Computed values

monoclinic HfO2 (P21/c), Al on Hf's site next to Al on Hf's site, net spin 2 μB at charge +2 and 1 μB at charge +1; DD-r²SCAN (remark: the same atoms are lower as another defect; the host also self-traps holes; such values missed their lab check); vertical hole photoionization energy of the defect in charge state +2: 2.44 eV
rutile (O2Ti), Ir substituting for Ti (Ir_Ti), net spin 2 μB at charge +3 and 3 μB at charge +2; DD-r²SCAN (remark: the spin is unsure; depends on the cell's size; the host also self-traps holes; such values missed their lab check); vertical hole photoionization energy of the defect in charge state +3: 1.06 eV
β-Ga2O3, K substituting for Ga (K_Ga), on the Ga site with 6 O neighbours at a mean 2.00 Å, net spin 1 μB at charge +1 and 0 μB at charge 0; HSE06 hybrid DFT (remark: the same atoms are lower as another defect; the host also self-traps holes; such energies were too low in their lab check); vertical hole photoionization energy of the defect in charge state +1: 2.38 eV
monoclinic O2Zr (P21/c), Tc substituting for Zr (Tc_Zr), net spin 2 μB at charge -3 and 1 μB at charge -4, in a metastable form at charge -4; DD-r²SCAN (remark: one charge is never the lowest (negative U); the spin is unsure; such values missed their lab check); vertical optical transition energy for electron ionization at q = -4: 1.60 eV